At the AFQMC on cohesion (with the RPA's size correction) level, HgAuBr₃ [Cm] shows an AFQMC atomization energy per atom of 1.99 eV atom⁻¹ and a correlation share of E_coh of 55 %.